Computed values

crystal & space group & functional & average volume per atom [Å³ per atom] \\
\hline
MgLaSn & P4/nmm, tetragonal & r2SCAN & 28.5 \\
CdHg$_3$ZnSe$_5$ & R3m, rhombohedral & Stillinger-Weber (force field) & 26.8 \\